First-principles data

Q: What does PBE give for Si12C10SnGe (Amm2) (remark: doubtful: it includes the strain energy of another functional's geometry)?
A: The energy of mixing from Si6C5Ge and Si6C5Sn in the Pmm2 structure is 2.503 meV/atom.